First-principles data

- Na3Y3HfS8 [R-3m]: r2SCAN meta-GGA mean Bader atomic volume of sodium 9.3 Å^3, mean Bader atomic volume of yttrium 14.3 Å^3, mean Bader atomic volume of hafnium 12.3 Å^3, mean Bader atomic volume of sulfur 33.4 Å^3
- MnCuSb2 [Amm2]: r2SCAN meta-GGA mean Bader atomic volume of manganese 12.9 Å^3, mean Bader atomic volume of copper 14.3 Å^3, mean Bader atomic volume of antimony 25.3 Å^3
- C14H10N4O6Zn [P-1]: r²SCAN+rVV10 G 7.5 GPa, Young's modulus E 19.5 GPa, transverse contraction ratio 0.29, crystal density 1.85 g/cc, bulk modulus (K) 12.9 GPa, elastic anisotropy (universal index) 3.8
- Na2LiVO4 [Pmn21]: r2SCAN meta-GGA electron effective mass m_n* (density of states) 21 m0, effective density of states in the conduction band at 300 K 2.4e+21 per cm³, energy separation to the next conduction band 0.00 eV, effective mass (holes) 7.2 m0, valence-band density-of-states effective mass 9.3 m0, valence-band effective DOS at 300 K 7.1e+20 per cm³
- BaLa5S8 [I-4]: r2SCAN meta-GGA absorption cross section per particle volume (C_abs/V) for a small sphere immersed in water, 400 to 700 nm 1.6 μm²/μm³, absorption cross section per particle volume (C_abs/V) for a small sphere immersed in water, 700 to 1350 nm 3.6 μm²/μm³
- ScNiPt4Ga2 [P4/mmm]: r2SCAN meta-GGA R(450 nm) 49 %, R(550 nm) 52 %, R(633 nm) 55 %, R(650 nm) 57 %
- TiMn2Al5 [I4/mmm]: r2SCAN meta-GGA mean Bader charge on titanium atoms 0.89 e, mean Bader charge on manganese atoms -0.69 e, mean Bader charge on aluminum atoms 0.10 e
- Y3Cu2In [P4/mmm]: r2SCAN meta-GGA volume 22.7 Å³ per atom
- Ba3Rh2In3 [Cmcm]: r2SCAN meta-GGA zz component of the Rh electric-field-gradient tensor in its principal axis system -3.76 ×10²¹ V/m², (V_xx − V_yy)/V_zz at the Rh site 0.22
- CrPd2Ag [P4/mmm]: r2SCAN meta-GGA ε_2^inter(3 eV) 10, ε_2^inter(5 eV) 6.5
- UI2Br4 [P-1]: HSE06 hybrid DFT calculated min. direct gap 1.77 eV, calculated band gap in the presence of spin-orbit coupling 1.38 eV, calculated direct gap E_g,dir with spin-orbit coupling included 1.41 eV
- LaCeH2Se2 [P-6m2]: r²SCAN shifted to the HSE06 gap n(0) 2.44, optical dielectric constant 5.93, n at 589 nm 2.54, double refraction at long wavelengths 0.025, Δn at 589 nm 0.043, threshold energy for direct absorption of 1 per micrometer 2.79 eV